Zn2Si2SbPAs2 (C2)
functional: DFT (PBEsol)
formation energy: -0.13 eV atom⁻¹

La3Au3Bi4 (I-43d), at 2 GPa
functional: HSE06 hybrid DFT
cell volume per atom: 27.0 Å^3/atom

PbPtO4 (P2/m), on the lattice of SnPtO4
functional: HSE06 hybrid DFT
theoretical smallest direct gap: 2.176 eV

BaRhIrSn2 (I-4m2), +2.4% biaxial strain in the (100) plane, other dimensions held
functional: PET-OMAD-S (machine-learned potential)
elastic strain energy: 12.78 meV/atom
mean in-plane stress (negative in compression): 3.401 GPa

CsInAs (C2/m)
functional: r2SCAN meta-GGA
theoretical smallest direct gap: 1.097 eV

In2SnS (Pmn2_1)
functional: AM05
theoretical band gap: 0.00 eV

LaCu3O4 (Pm-3n)
functional: r2SCAN meta-GGA
cell volume per atom: 11.8 Å^3/atom

wurtzstannite Cu2ZnSiSe4, -1% biaxial strain in the (010) plane
functional: SevenNet-0 (machine-learned potential)
elastic strain energy: 1.146 meV/atom
mean in-plane stress (negative in compression): -0.836 GPa

TaCo4Cu (F-43m)
functional: DFT (PBEsol)
theoretical band gap: 0.00 eV

P (Pm-3m)
functional: r2SCAN+rVV10
reflectance at 589 nm: 84.39 %
refractive index n (λ = 589 nm): 1.140
optical constant k at λ = 589 nm: 4.964
refractive index n (λ = 193 nm): 1.829
optical constant k at λ = 193 nm: 2.449
experimental value: P (white, I-43m): refractive index = 2.093 (at 657 nm)

BSe (F-43m)
functional: r2SCAN+rVV10
density of states within about 0.2 eV of the Fermi energy: 0.791 states/eV per atom
average electron speed at the Fermi level: 6.711 10⁵ m/s
structural energy difference relative to the R-3m form: 1166 meV/atom

GaBN2 (P3m1), -2% biaxial strain in the (0001) plane
functional: DFT-LDA
directional harmonic mean hole mass ⟨1/m_h*⟩⁻¹: 0.733 mₑ
elastic strain energy: 12.47 meV/atom
mean in-plane stress (negative in compression): -12.30 GPa

Sn4S4SeTe3 (P3m1), +2% biaxial strain in the (0001) plane
functional: rev-vdW-DF2
theoretical band gap: 0.00 eV

TaWCo3Al3 (Pmm2)
functional: HSE06 hybrid DFT
density of states within about 0.2 eV of the Fermi energy: 0.284 states/eV per atom
spin polarization near the Fermi level: 20.43 %
largest atomic spin magnetic moment: 1.978 μB

TaPt2Ni (I4/mmm)
functional: r2SCAN meta-GGA
formation energy: -0.69 eV atom⁻¹

Li5HCl4 (I4/mmm), -1% uniaxial strain along [110]
functional: HSE03
theoretical band gap: 5.60 eV